Simulation summary

* GaAs(110) slab with each top Ga terminated by a single OH and each top As by a single H, F atom (in F5W; bonded to W; F-W 1.87 Å) of the adsorbed product of the step O-H* + WF6 → O-WF5* + HF, coverage 0.74 per nm²: r2SCAN ΔSCF on r2SCAN+rVV10 geometries (remark: its lab check passed, but had no case like this; the surface is metastable, as it has a lower form; the product may have lower forms; less sure, as electrons probably drifted into a level that the hole pulls down) F 1s binding energy (referenced to the vacuum level of the adsorbate-free surface, calibrated to one measured line) 689.71 eV
* buckled-dimer Si<sub>0.5</sub>Ge<sub>0.5</sub>(100)p(2×2) surface without adsorbates, F atom (bonded to Si of the surface) of reacted SiF4 (split into F3Si (on Ge) and F (on Si)), coverage 0.82 per nm²: PBEsol ΔSCF on r2SCAN+rVV10 geometries (remark: its lab check passed, but had no case like this; one random arrangement of the alloy; other products may be lower) F 1s binding energy (referenced to the vacuum level of the adsorbate-free surface, calibrated to one measured line) 690.31 eV
* bare monoclinic HfO2(-111), F atom (in F4Ta; bonded to Ta, and to Hf of the surface; F-Ta 2.13 Å, F-surface Hf 2.08 Å) of reacted TaF5 (split into F4Ta (on Hf and O) and F (on Hf)), coverage 0.76 per nm²: HSE06 ΔSCF on r2SCAN+rVV10 geometries (remark: its lab check passed, but had no case like this; other products may be lower) F 1s binding energy (referenced to the vacuum level of the adsorbate-free surface, calibrated to one measured line) 690.31 eV
* bare, unpassivated NiSi(010) (space group No. 62, Pnma setting, b shortest), F atom (bonded to Si of the surface) of reacted TaF5 (split into F4Ta (on Si) and F (on Si)), coverage 0.89 per nm²: PBEsol ΔSCF on r2SCAN+rVV10 geometries (remark: its lab check passed, but had no case like this; the thin slab distorts; the surface is metastable, as it has a lower form; other products may be lower) binding energy of the F 1s photoemission line (zero at the Fermi level, calibrated using one measured line) 685.12 eV
* amorphous HfO2 on monolayer WSe2, added F atom (bonded to 2 W at 2.10 to 2.11 Å with an angle of 100°; 2.1 Å into the monolayer WSe2 from the interface) at a Se vacancy with added 2 F (charge -1; spin moment 1 μB; 1.3 Å into the monolayer WSe2 from the interface) in a stack: HSE06 ΔSCF on HSE06+D3(BJ) geometries (remark: atoms' shifts narrowly missed their lab check; one small model of the interface; the mean of any spin-split line) F 1s binding energy referenced to the valence band maximum of monolayer WSe<sub>2</sub>, single-line calibrated 684.03 eV
* bare Cu(111), F atom (bonded to C; one of 3 alike) of intact adsorbed CF3I, coverage 1.14 per nm²: RPBE ΔSCF on r2SCAN+rVV10 geometries (remark: its lab check passed, but had no case like this; a charge-transfer final state, so the main line may lie higher) binding energy of the F 1s photoemission line (zero at the Fermi level, calibrated using one measured line) 687.49 eV
* Al<sub>2</sub>O<sub>3</sub> film on the GaN(0001) substrate, added F atom (bonded to 1 Al at 1.78 Å; 0.5 Å into the amorphous Al2O3 from the interface at the Ga face (0001) of GaN) at an O vacancy with added 2 F (charge 0; 0.7 Å into the amorphous Al2O3 from the interface at the Ga face (0001) of GaN) in a stack: PBEsol ΔSCF on HSE06 geometries (remark: atoms' shifts narrowly missed their lab check; one small model of the interface; the glass has partly ordered) F 1s line position on the binding-energy scale (GaN VBM at zero, calibrated to one measured line) 683.97 eV
* bare Co(0001), F atom (in F4W; bonded to W, and to Co of the surface; one of 2 alike) of the adsorbed product of the step WF5* → WF4* + F* (earlier: WF6 dissociates at its bond to F), coverage 1.19 per nm²: r2SCAN ΔSCF on r2SCAN+rVV10 geometries (remark: its lab check passed, but had no case like this; the product may have lower forms) binding energy of the F 1s photoemission line (zero at the Fermi level, calibrated using one measured line) 684.63 eV